Calculated properties

crystal & space group & method & volume [Å³/atom] \\
\hline
FrIF4 & I4/mcm, #140 & r²SCAN & 25 \\
Mg3CrN3 & P6_3/mmc, #194 & r²SCAN & 13 \\